Computed values

Task: estimate the r2SCAN meta-GGA result for Ti3Mo3Ge2Si in P-62m (-1% uniaxial strain along [0001]).
Answer: mean transverse strain 0.259 %

Task: estimate the r2SCAN meta-GGA result for rutile SnO2 in P42/mnm (uniaxially strained by -2% along [001]).
Answer: mean transverse strain 0.710 %

Task: estimate the r2SCAN meta-GGA result for C40 CrSi2 in P6222 (uniaxially strained by -3.6% along [0001]).
Answer: mean transverse strain 0.859 %

Q: What does r2SCAN meta-GGA give for GaBP2 in P-4m2 (uniaxially strained by +0.5% along [001])?
A: The mean transverse strain is -0.123 %.

Q: What does r2SCAN meta-GGA give for GaAl3P2Sb2 in P-4m2 (uniaxially strained by +2% along [001])?
A: The mean transverse strain is -0.611 %.

Q: What does r2SCAN meta-GGA give for Cd4SnSe5 in I4/mmm (uniaxially strained by +1% along [110])?
A: The mean transverse strain is -0.267 %.

Q: What does r2SCAN meta-GGA give for Al2AsSb in R3m (-0.5% uniaxial strain along [11-20])?
A: The mean transverse strain is 0.119 %.

Q: What does HSE06+D3 give for Zr2PtS6 in P-3m1 (uniaxially strained by +1% along [1-100])?
A: The mean transverse strain is -0.201 %.

Q: What does r2SCAN meta-GGA give for BaPtBiO6 in P312 (uniaxially strained by -1% along [11-20])?
A: The mean transverse strain is 0.407 %.

Q: What does r2SCAN meta-GGA give for ScGaAlN3 in I4mm (+0.8% uniaxial strain along [001])?
A: The mean transverse strain is -0.251 %.

Q: What does r2SCAN meta-GGA give for MgCa2F6 in P-31m (uniaxially strained by -3% along [0001])?
A: The mean transverse strain is 0.883 %.

Q: What does r2SCAN meta-GGA give for ordered MgSe0.4Te0.6 in I-4m2 (uniaxially strained by +0.8% along [001])?
A: The mean transverse strain is -0.316 %.

Task: estimate the DFT (PBEsol) result for VCo3Al2 in P4/mmm (-1.2% uniaxial strain along [001]).
Answer: mean transverse strain 0.486 %

Task: estimate the r2SCAN meta-GGA result for ZnIn2TiO6 in R3 (uniaxially strained by -3% along [0001]).
Answer: mean transverse strain 0.571 %

Task: estimate the r2SCAN meta-GGA result for CaCuO2 in P4/mmm (uniaxially strained by +1.5% along [110]).
Answer: mean transverse strain -0.302 %

Task: estimate the r2SCAN+D3(BJ) result for 3R-WS2 (uniaxially strained by -1.2% along [1-100]).
Answer: mean transverse strain 0.259 %

Q: What does HSE06 hybrid DFT give for 27R-SiC (uniaxially strained by +1.5% along [1-100])?
A: The mean transverse strain is -0.208 %.

Q: What does HSE06 hybrid DFT give for Ba2ScO3F in P4/nmm (uniaxially strained by -2.4% along [001])?
A: The mean transverse strain is 0.663 %.

Q: What does r2SCAN+D3(BJ) give for Hf2PtS5Se in P3m1 (uniaxially strained by +2% along [1-100])?
A: The mean transverse strain is -0.481 %.

Task: estimate the r2SCAN meta-GGA result for VSe in P63/mmc (uniaxially strained by -1% along [0001]) (remark: not the ground state).
Answer: mean transverse strain 0.259 %

Task: estimate the r2SCAN meta-GGA result for Sc2Co3Ga in R-3m (uniaxially strained by -0.5% along [1-100]).
Answer: mean transverse strain 0.146 %

Task: estimate the r2SCAN meta-GGA result for BaLa2SnO6 in R3 (uniaxially strained by +1.5% along [0001]).
Answer: mean transverse strain -0.347 %

Task: estimate the r2SCAN+D3(BJ) result for InGa7Se6S2 in P3m1 (uniaxially strained by -2% along [11-20]).
Answer: mean transverse strain 0.467 %

Task: estimate the r2SCAN meta-GGA result for Sn5SSe3Te in R3m (-0.75% uniaxial strain along [0001]).
Answer: mean transverse strain -0.338 %